formula & space group & case & functional & remark & surface formation energy [J/m2] & measured \\
\hline
BeGeAs$_{2}$ (11$\bar{2}$0) & R3m & film 5.7 angstroms in thickness & DFT (LDA) & - & 0.96 & - \\
FeB-type MnB & Pnma & (001) surface, 6.2 Å film & DFT (r2SCAN) & doubtful: it includes the strain energy of another functional's geometry & 3.34 & - \\
GeC$_{5}$ (11$\bar{2}$0) & P3m1 & film 8.3 angstroms in thickness & DFT (LDA) & doubtful: it includes the strain energy of another functional's geometry & 1.38 & - \\
WSiC$_{2}$ (11$\bar{2}$0) & P6$_{3}$mc & film 6.2 angstroms in thickness & DFT (PBEsol) & - & 2.14 & - \\
VO$_{2}$(R) & - & (001)-oriented surface, film 4.3 angstroms in thickness & DFT (PBE) & - & 1.41 & - \\
TiRuNiAl & P4mm & (110) surface, 4.3 Å film & DFT (PBEsol) & - & 2.13 & - \\
ThB$_{12}$ (001) & Fm$\bar{3}$m & film 11.3 angstroms in thickness & PET-OMat-S (machine-learned potential) & - & 3.05 & - \\
PtNiCuAl$_{2}$ (11$\bar{2}$0) & P3m1 & film 4.1 angstroms in thickness & DFT (PBEsol) & - & 1.64 & - \\
Pd (111) & - & film 8.9 angstroms in thickness & DFT (PBE) & - & 1.36 & Pd (fcc, Fm-3m): mean surface energy = 2.1 J/m² \\
Ti$_{2}$N (11$\bar{2}$0) & R$\bar{3}$m & film 4.5 angstroms in thickness & PET-MAD-S 1.6 (machine-learned potential) & - & 2.98 & - \\
MnWSi2 & Amm2 & (010) surface, 4.5 Å film & PET-OMat-S (machine-learned potential) & - & 2.19 & - \\
CoFe (11$\bar{2}$0) & P$\bar{6}$m2 & film 4.8 angstroms in thickness & PET-OMat-S (machine-learned potential) & - & 2.33 & - \\
Ga$_2$Zn$_2$K(100) slab & P4/nmm, tetragonal & 8.9-Å-thick slab & DFT (LDA) & - & 0.78 & - \\
CdZnO$_{2}$ (11$\bar{2}$0) & R3m & film 5.0 angstroms in thickness & DFT (PBE) & doubtful: it includes the strain energy of another functional's geometry & 0.70 & - \\
Pb$_2$TiBeCa(100) slab & P4/nmm, tetragonal & 9.0-Å-thick slab & DFT (PBE) & - & 0.61 & - \\
HfTi$_{2}$ (11$\bar{2}$0) & P$\bar{6}$m2 & film 9.3 angstroms in thickness & PW91 & doubtful: it includes the strain energy of another functional's geometry & 1.99 & - \\